PBEsol+DMFT gives TiVN2 [R-3m, #166] (-1.2% uniaxial deformation along [11-20]) a theoretical VBM–CBM gap of 0.00 eV. GAM gives Cs3SnSb3 [Cm, #8] a theoretical VBM–CBM gap of 0.00 eV.